Simulation summary

When rubidium tin oxide (Rb4SnO3) in #9 is calculated with r2SCAN+rVV10, the energy of formation is -1.47 eV/atom.

When lanthanum tin germanide (LaSn2Ge) in #123 is calculated with DFT-r2SCAN, the energy of formation is -0.49 eV/atom.

We ran r2SCAN+rVV10 on C12H16Cl2O3S in P-1 and found that its energy of formation is -0.28 eV/atom.

We ran DFT-r2SCAN on VGeAs in #129 and found that its energy of formation is -0.28 eV/atom.